First-principles data

When a nearest-neighbor $\mathrm{Ga_{Si}}$–$\mathrm{Au_{Si}}$ pair in diamond cubic silicon (space group Fd$\bar{3}$m) (charge -1, spin 1/2, about Cs symmetry, nucleus: Si with 3 Si at 2.34 to 2.37 Å and 1 Ga at 2.39 Å, 4.49 Å from the atom with the most spin, mean of 2 alike) is calculated with DD-PBE0 on HSE06 geometries, the ∫(ρ↑ − ρ↓) dV over the atom's Voronoi cell is 0.020 electrons. We ran PBEsol on HSE06 geometries on $\mathrm{Ti_{Hf}}$ in hafnium oxide (HfO$_2$) (space group Pca2$_1$) (charge +1, spin 1/2, about C1 symmetry, nucleus: Hf with 7 O at 2.02 to 2.22 Å, 3.16 Å from the atom with the most spin) (remark: a lower, rearranged state exists; the electron may be partly the host's own) and found that its ∫(ρ↑ − ρ↓) dV over the atom's Voronoi cell is -0.004 electrons. We ran PBEsol on HSE06 geometries on a nearest-neighbor $\mathrm{V_{Ga}}$–$\mathrm{Se_{As}}$ pair in zinc-blende gallium arsenide (charge 0, spin 1, about Cs symmetry, nucleus: Se with 3 Ga at 2.47 to 2.48 Å, part of the defect, 3.89 Å from the atom with the most spin) (remark: the ground state is unsure) and found that its ∫(ρ↑ − ρ↓) dV over the atom's Voronoi cell is 0.022 electrons. When $\mathrm{Pd_{Si}}$ in 4H-silicon carbide (4H polytype, charge +1, spin 1/2, on the hexagonal site of Si, about C3v symmetry, nucleus: Si with 4 C at 1.86 to 1.88 Å, 1.86 Å from the atom with the most spin, mean of 3 alike) is calculated with HSE06, the ∫(ρ↑ − ρ↓) dV over the atom's Voronoi cell is 0.009 electrons, the integrated s spin density inside the atomic PAW sphere is -0.002 electrons, the p-projected spin magnetization within the atom's PAW sphere is -0.004 electrons and the d-orbital spin population in the atom's PAW sphere is 0.007 electrons. When a nearest-neighbor $\mathrm{H_{i}}$–$\mathrm{Be_{Al}}$ pair in wurtzite aluminum nitride (space group P6$_3$mc) (charge -1, spin 1/2, about Cs symmetry, nucleus: Al with 4 N at 1.90 to 1.92 Å and 1 H at 2.05 Å, 2.05 Å from the atom with the most spin) is calculated with DD-PBE0 on HSE06 geometries (remark: this charge is never the stable one), the ∫(ρ↑ − ρ↓) dV over the atom's Voronoi cell is 0.006 electrons. When Mn on Hf's site in HfSiO4 (space group I41/amd) (charge -1, spin 2, about C2v symmetry, nucleus: Si with 4 O at 1.63 to 1.64 Å, 3.62 Å from the atom with the most spin, mean of 2 alike) is calculated with DD-PBE0 on HSE06 geometries, the ∫(ρ↑ − ρ↓) dV over the atom's Voronoi cell is 0.003 electrons. When a nearest-neighbor $\mathrm{H_{i}}$–$\mathrm{Al_{Zr}}$ pair in ordered Hf$_{0.5}$Zr$_{0.5}$O$_2$ (space group Pc) (polar orthorhombic phase, Hf and Zr in alternate (001) planes, charge -1, spin 1/2, about C1 symmetry, nucleus: Hf with 7 O at 2.06 to 2.24 Å, 3.45 Å from the atom with the most spin) is calculated with r²SCAN on HSE06 geometries (remark: this charge is never the stable one), the ∫(ρ↑ − ρ↓) dV over the atom's Voronoi cell is 0.018 electrons. When $\mathrm{Li_{C}}$ in carbon (C) (space group Fd$\bar{3}$m) (charge -1, spin 1, about Cs symmetry, nucleus: C with 3 C at 1.47 to 1.50 Å and 1 Li at 1.71 Å, 2.84 Å from the atom with the most spin) is calculated with r²SCAN on HSE06 geometries, the ∫(ρ↑ − ρ↓) dV over the atom's Voronoi cell is 0.230 electrons. When a nearest-neighbor $\mathrm{Zn_{Al}}$–$\mathrm{Cl_{O}}$ pair in alpha-alumina (space group R$\bar{3}$c) (charge +1, spin 1/2, about C1 symmetry, nucleus: Al with 5 O at 1.78 to 2.03 Å and 1 Cl at 2.25 Å, 2.03 Å from the atom with the most spin) is calculated with HSE06, the ∫(ρ↑ − ρ↓) dV over the atom's Voronoi cell is -0.005 electrons, the integrated s spin density inside the atomic PAW sphere is -0.001 electrons, the p-projected spin magnetization within the atom's PAW sphere is -0.003 electrons and the d-orbital spin population in the atom's PAW sphere is -0.001 electrons. We ran PBEsol on HSE06 geometries on Fe on La's site in hexagonal La2O3 (space group P-3m1) (charge 0, spin 5/2, about C3v symmetry, nucleus: La with 7 O at 2.33 to 2.74 Å, 3.36 Å from the atom with the most spin, mean of 3 alike) and found that its ∫(ρ↑ − ρ↓) dV over the atom's Voronoi cell is 0.006 electrons. We ran DD-PBE0 on HSE06 geometries on a nearest-neighbor $\mathrm{Sc_{Zr}}$–$\mathrm{Nb_{Zr}}$ pair in monoclinic zirconia (space group P2$_1$/c) (charge +1, spin 1/2, about C1 symmetry, nucleus: Sc with 7 O at 2.12 to 2.31 Å, part of the defect, 2.2 Å from the atom with the most spin) (remark: a lower, rearranged state exists) and found that its ∫(ρ↑ − ρ↓) dV over the atom's Voronoi cell is -0.007 electrons. We ran PBEsol on HSE06 geometries on a nearest-neighbor $\mathrm{Ga_{i}}$–$\mathrm{Cd_{Ga}}$ pair in wurtzite gallium nitride (charge +1, spin 1/2, about Cs symmetry, nucleus: Cd with 3 N at 2.05 to 2.21 Å and 1 Ga at 2.43 Å, part of the defect, 2.43 Å from the atom with the most spin) (remark: this charge is never the stable one) and found that its ∫(ρ↑ − ρ↓) dV over the atom's Voronoi cell is 0.021 electrons. When Ga on Ti's site next to a vacancy of O in rutile TiO2 (space group P42/mnm) (charge 0, spin 1/2, about C1 symmetry, nucleus: Ti with 6 O at 1.84 to 2.06 Å, 2.82 Å from the atom with the most spin) is calculated with HSE06 (remark: the defect's images may have set the spin's place), the ∫(ρ↑ − ρ↓) dV over the atom's Voronoi cell is 0.087 electrons, the integrated s spin density inside the atomic PAW sphere is 0.001 electrons and the d-orbital spin population in the atom's PAW sphere is 0.087 electrons. We ran PBEsol on HSE06 geometries on Ni on Y's site in cubic Y2O3 (space group Ia-3) (charge 0, spin 1/2, on the Y site with 6 O at a mean 2.28 Å, about Ci symmetry, nucleus: Y with 6 O at 2.23 to 2.34 Å, 3.96 Å from the atom with the most spin, mean of 2 alike) and found that its ∫(ρ↑ − ρ↓) dV over the atom's Voronoi cell is 0.000 electrons. We ran DD-PBE0 on HSE06 geometries on a vanadium dopant on a Si site in β-silicon nitride (space group P6$_3$/m) (charge -1, spin 1, about Cs symmetry, nucleus: Si with 4 N at 1.67 to 1.75 Å, 2.96 Å from the atom with the most spin, mean of 2 alike) and found that its ∫(ρ↑ − ρ↓) dV over the atom's Voronoi cell is 0.008 electrons. We ran HSE06 on a nearest-neighbor $\mathrm{H_{i}}$–$\mathrm{Te_{P}}$ pair in zinc-blende gallium phosphide (charge +1, spin 1/2, about Cs symmetry, nucleus: Ga with 4 P at 2.34 to 2.38 Å and 1 H at 2.56 Å, 3.92 Å from the atom with the most spin, mean of 2 alike) (remark: this charge is never the stable one) and found that its ∫(ρ↑ − ρ↓) dV over the atom's Voronoi cell is 0.034 electrons, its integrated s spin density inside the atomic PAW sphere is 0.015 electrons, its p-projected spin magnetization within the atom's PAW sphere is 0.021 electrons and its d-orbital spin population in the atom's PAW sphere is 0.002 electrons. We ran r²SCAN on HSE06 geometries on Cu on Ge's site in diamond-cubic Ge (space group Fd-3m) (at the measured lattice, charge -2, spin 1/2, about Cs symmetry, nucleus: Ge with 4 Ge at 2.45 Å, 4.09 Å from the atom with the most spin, mean of 3 alike) (remark: probably depends on the cell's size; sensitive to the k-mesh) and found that its ∫(ρ↑ − ρ↓) dV over the atom's Voronoi cell is 0.019 electrons.